With rev-vdW-DF2, we obtain for the reaction Mo((CH3)3CN)2(N(CH3)2)* → Mo((CH3)3CN)2* + N(CH3)2* on Mo/Si-terminated tetragonal MoSi2(110) a molybdenum-nitrogen distance in the activated complex (bond being broken) of 2.97 angstrom, an absolute value of the transition-state imaginary frequency, frozen slab of 141 cm^-1, a total net Bader charge of the adsorbed species in the TS geometry of -1.18 e and a ZPVE correction to the forward barrier height of -0.05 eV.